DFT results

1. free-standing (011) slab of antipolar orthorhombic (Pbca) Hf₀.₅Zr₀.₅O₂ with 8 cation layers, indexed on a 10.0 × 5.2 × 5.1 Å cell, Hf and Zr in alternate planes, with 3 H2O taken up on each face per 73 Å² cell: LDA on r2SCAN+rVV10 geometries (remark: not checked against measurements) energy relative to the bulk monoclinic (P21/c) phase and free H2O at 0 K 169.9 meV per cation, energy of the crystal that it was cut from relative to the bulk monoclinic (P21/c) phase 26.8 meV per cation